DFT results

La-Pd-Bi compound LaPdBi2 in P4/nmm, #129
functional: DFT (r2SCAN)
formation energy per atom: -0.80 eV per atom

ZrIr3B2 (zirconium iridium boride) in P6/mmm, #191
functional: DFT (r2SCAN)
formation energy per atom: -0.65 eV per atom

Sc-Rh-Ga compound Sc2RhGa in Fm-3m, #225
functional: DFT (r2SCAN)
formation energy per atom: -0.82 eV per atom

CsRbZnO2 in C2/m
functional: DFT (r2SCAN)
formation energy per atom: -1.41 eV per atom

CsRb2BN2 in I4/mmm
functional: r2SCAN+rVV10
formation energy per atom: -0.56 eV per atom

ZrCu2Si2 (zirconium copper silicide) in I4/mmm, #139
functional: DFT (r2SCAN)
formation energy per atom: -0.50 eV per atom

ThIr3B2 (thorium iridium boride) in P6/mmm, #191
functional: DFT-PBE
formation energy per atom: -0.69 eV per atom

spinel cadmium indium oxide in Fd-3m, #227
functional: DFT (r2SCAN)
formation energy per atom: -1.70 eV per atom